DFT results

DFT-LDA predicts that SnPbSeTe in I-4m2 (remark: doubtful: the cell and its end members may not have kept one structure) has an enthalpy of mixing ΔH_mix from the P4/mmm end members Pb2SeTe and Sn2SeTe of 3.851 meV/atom. DFT (PBE) predicts that the (001) surface of galena (PbS) in Fm-3m (6.0 Å film) has an ionization potential of 4.50 eV. In experiments on PbS (Fm-3m), the ionisation energy is 5 eV (photoemission threshold).